zinc-blende beryllium sulfide, +2% uniaxial strain along [001] by PET-OMat-S (machine-learned potential) -> volume 15 Å³ per atom
orthorhombic CoAg$_{5}$ (Cmmm) by r2SCAN (remark: not the ground state) -> volume 17 Å³ per atom
LaSeF (P-6m2) by PET-MAD-S 1.6 (machine-learned potential) -> volume 21 Å³ per atom
marcasite-type ruthenium dinitride, +4.5% uniaxial strain along [001] by PBEsol -> volume 9 Å³ per atom
Ga5PAs2Sb2 (Imm2) by HSE06 -> volume 25 Å³ per atom
tetragonal HfTiCu$_{4}$In$_{2}$ (P4/mmm) by LDA -> volume 15 Å³ per atom
HfTiAl6 (P-6m2) by optB86b-vdW -> volume 16 Å³ per atom
hexagonal CsNaLa$_{2}$O$_{4}$ (P$\bar{6}$m2) by PBEsol -> volume 18 Å³ per atom
GaAl4N5 (R3m) by r2SCAN+D3(BJ) -> volume 11 Å³ per atom
trigonal Sn$_{6}$SSe$_{4}$Te (P3m1) by PET-OMat-S (machine-learned potential) -> volume 28 Å³ per atom
triclinic Pt$_{5}$Si (P$\bar{1}$) by HSE12s -> volume 15 Å³ per atom
trigonal Ti$_{4}$Ga$_{2}$CN (P$\bar{3}$m1) by PBEsol -> volume 13 Å³ per atom